Computed values

With PET-OMat-S (machine-learned potential), we obtain for orthorhombic ordered KNa$_{0.5}$Li$_{1.5}$NiO$_{2}$ (space group C222) (remark: doubtful: the cell and its end members may not have kept one structure) an energy of mixing ΔE$_{mix}$ (reference states: KNa$_{2}$NiO$_{2}$ and KLi$_{2}$NiO$_{2}$, both in space group I4/mmm) of 13.85 meV/atom.